When a Zn atom (bonded to 4 O; 2.16 Å from the defect) at an O vacancy holding two H (charge 0; as two H on metals; the missing O was bonded to 2 In and 1 Zn; nearest metals In at 2.0 Å, In at 2.1 Å, Zn at 2.2 Å, Ga at 2.9 Å and Zn at 3.3 Å) in a-InGaZnO4 (cooling rate 3 K/ps) is calculated with LAK on r²SCAN geometries (remark: such values missed their lab check; a learned potential made the glass; the sign means little, as η is near 1), the QCC C_Q for Zn-67 is 30.9 MHz.